HfO2 [Pca21], +2% biaxial strain in the (001) plane by LDA → m$_{h}$* (harmonic average over directions) 1.832 m_e
ordered Ga$_{1.5}$Al$_{0.5}$O$_{3}$ [R3, rhombohedral], +1.2% [1-100] uniaxial strain by MACE-MPA-0+D3(BJ) (machine-learned potential) → E$_{strained}$ − E$_{unstrained}$ 1.245 meV/atom, σ (uniaxial, tension positive) 3.481 GPa
hexagonal close-packed Ir, -3% (0001) biaxial strain, out-of-plane dimension fixed by MEAM (force field) (remark: without LO-TO splitting) → highest phonon wavenumber at q = 0 (without LO–TO splitting) 295 cm^-1
WOS [Cmmm, orthorhombic], +2% [100] uniaxial strain, lateral dimensions fixed by PBEsol → D(E) averaged from about 0.2 eV below to about 0.2 eV above E$_{F}$ 0.338 states/eV per atom, E$_{strained}$ − E$_{unstrained}$ 8.257 meV/atom, σ (uniaxial, tension positive) 9.373 GPa